With r2SCAN meta-GGA, we obtain for ScNi2Si3 (I4/mmm) a V/N of 14.0 Å³ per atom. With r2SCAN meta-GGA, we obtain for YbAuCd (P-62m) a mass per unit volume of 11.67 g/cc, an energy relative to competing phases of -28 meV per atom, an energy of cohesion of 2.88 eV per atom and a DOS at the Fermi level of 0.79 per eV per atom.